Formula  Case  Method  Remark  Energy relative to C on the surface [eV]
interstitial C in the subsurface region of the Ni-terminated δ-Ni$_{2}$Si (100) surface  a, b, c labelled so that b < a < c, 1.9 C atoms per square nanometre, most stable site no deeper than 2.15 Å  rev-vdW-DF2  this method missed its lab check on pure metals  0.35